Calculated properties

* α-cristobalite SiO2(101) with 4.9 Q³ silanols/nm², Ni atom (in HNiS; bonded to S, and to 2 O of the surface) of the adsorbed product of the step O-Ni(C5H5)* + H2S → O-Ni(SH)* + CpH (earlier: NiCp2 binds at O-H and loses Cp as CpH), adsorbate coverage of 0.61 per nm²: r²SCAN ΔSCF on r²SCAN+rVV10 geometries (remark: its lab check passed, but had no case like this; its calibration, in a metal, may not carry over; the product may have lower forms; less sure, as electrons probably drifted into a level that the hole pulls down; about the mean of a spin-split line; functionals disagree widely; less sure for a transition metal in a compound) binding energy Eb of the nickel 2p3/2 level with respect to the vacuum level of the surface without adsorbates (calibrated to one measured line) 861.17 eV
* bare NiSi(010), in the setting Pnma, whose b is the shortest axis, surface Ni atom (bonded to 6 Si, and to Hf of the adsorbate; 1.4 Å below the adsorbate-free surface's top heavy atom; one of 2 alike) beside intact adsorbed HfI4, coverage 0.89 per nm²: RPBE ΔSCF on r²SCAN+rVV10 geometries (remark: its lab check passed, but had no case like this; the thin slab distorts; the surface is metastable, as it has a lower form; partly dissociated, with a bond stretched by over 18%; its calibration, in a metal, may not carry over; at best metastable, as a reacted form is lower) Ni 2p3/2 binding energy (referenced to the Fermi level, calibrated to one measured line) 853.28 eV